First-principles data

Compound, Space group, System, Theory, Remark, Result
supported Ag_2 cluster on bare TaC(100), -, no reaction with the surface, r2SCAN+rVV10, this method missed its lab check, energy of the heaped or upright form less the flat-lying form 0.63 eV
non-crystalline Ga2O3, -, "O atom (neighbours Ga at 1.88 Å (which has 4 O), Ga at 1.88 Å (4 O), Ga at 1.97 Å (4 O); 2.52 Å from the defect) at an O vacancy holding one H (charge +1; as H on metal; the missing O was bonded to 3 Ga; nearest metals Ga at 1.7 Å, Ga at 1.9 Å, Ga at 2.5 Å, Ga at 3.1 Å and Ga at 3.5 Å)", DFT-r2SCAN, "not checked against measurements; a learned potential made the glass; without the cell's charged background, about 0.2 eV higher per unit of positive charge; with the core hole its sign may differ", "initial-state O 1s core-level shift (CLS) from the mean O binding energy in the defect-free film 0.33 eV; O 1s binding energy shift without final-state effects, relative to the same atom in the absence of the defect 0.62 eV"
polar orthorhombic (Pca21) HfO2 with Sc on 12.5% of the cation sites and compensating vacancies on 3.12% of the O sites, -, "(111) film at +2% biaxial strain, one quasi-random Hf28Sc4O62 cell, single domain, axis 1 the long one and 3 along the polarization as counted from fluorite", r2SCAN+rVV10, -, "frozen-ion piezoelectric stress coefficient e33 0.54 C/m²; piezoelectric tensor component e33, internal-displacement contribution -0.95 C/m²; frozen-ion elastic constant C33 425 GPa"
"amorphous Si3N4 film surface with NH2 and NH site densities of 4.3 and 4.3 nm⁻², respectively", -, "reaction [C4H10N]H* + Ru(EtCp)2 → [C4H10N]Ru(EtCp)* + EtCpH (Ru(EtCp)2 = bis(ethylcyclopentadienyl)ruthenium) at a full inhibitor layer of butylamine (bound by BuNH2 → C4H11N*; 1.7 per nm²), surface cell area 1.16 nm²", rev-vdW-DF2//r2SCAN+rVV10, not checked against measurements; a spectator ligand has slipped on or left its metal; its edge-sharing tetrahedra may be unusually reactive; one patch of a glass that a learned potential made; other bonds change too; the slab has a lower form, energy of the adsorbed products relative to the separated reactants 1.97 eV
polar orthorhombic (Pca21) ZrO2 with Y on 6.25% of the cation sites and Nb on 6.25% of the cation sites, -, "(001)-oriented film at +2% biaxial strain, single Zr28Y2Nb2O64 special quasirandom structure", HSE06 on r2SCAN+rVV10 geometries, not checked against measurements, computed bandgap energy (counting any defect levels) 4.7 eV
elementary step SiF2I2* + * → SiFI2* + F* on tetragonal WSi2(112) with Si termination, -, -, harmonic transition-state theory on RPBE//rev-vdW-DF2, "the surface itself rearranges; a lower path, on which other bonds change too, may exist", log10 of the reverse reaction rate per site in s⁻¹ at unit coverages and 300 °C -7.0
a shorted capacitor of tetragonal (P4mm) BaTiO3 (001) between Pt(001) electrodes, -, "9 cation planes thick, ending in BaO, fcc Pt strained to fit the film, abrupt single-domain model", r2SCAN+rVV10, not checked against measurements; the film is so thin that its interfaces distort its middle, out-of-plane internal field E_int in the film (positive if parallel to the polarization) 1.6 MV/cm
Al(111) (clean surface), -, "surface Al atom (bonded to 7 Al, and to Cl and Hf of the adsorbate; 0.3 Å above the adsorbate-free surface's top heavy atom) beside intact adsorbed HfCl4, adsorbed at a surface density of 0.91 × 10¹⁴ per cm²", PBEsol ΔSCF on r2SCAN+rVV10 geometries, "its lab check passed, but had no case like this", Fermi-referenced Al 2p3/2 XPS binding energy calibrated to a single measured peak 73.12 eV; Al 2p3/2 binding energy shift relative to the substrate peak 0.48 eV
the gas-phase dissociation CoOBr2 → CoOBr + Br, -, -, PBE0-D3(BJ)//ωB97X-D3(BJ), not checked against measurements; the double hybrid and the other functionals disagree, D_0 1.32 eV
a-SiO2 surface with OH coverage of 4.1 nm⁻², -, "etch step (*O)SiF3 + NH3(g) → *OH + SiF3(NH2)(g) (NH3 breaking the last Si-O back bond; once the site has reacted with 2 HF), Si site, reactant r(Si-F) = 1.56, 1.57, 1.57 Å and r(Si-O) = 1.60 Å, rupture of the 1.60 Å bond, A_cell = 1.45 nm²", r2SCAN+rVV10, "one patch of a glass that a learned potential made; one site of one small amorphous model; the surface is metastable, as it has a lower form", "slab valence band maximum (VBM) including surface states, relative to vacuum, before reaction -8.19 eV; vacuum-referenced lowest unoccupied eigenvalue of the slab prior to the step -1.76 eV; out-of-plane dipole change per cell at the transition state (relative to the surface before reaction, positive outwards) 0.13 e Å"
gaseous RuBr2, -, -, ωB97M(2)//PBE0-D3(BJ), spin-orbit coupling is treated only roughly, energy of the broken-symmetry triplet relative to the quintet 83.6 kJ/mol
Al2O3, R-3c, "corundum structure, equibiaxial tensile strain in the (0001) plane, out-of-plane stress relaxed", DFT-r2SCAN, -, strain energy at 12% biaxial strain 369.4 meV/atom; strain energy at 14% biaxial strain 483.1 meV/atom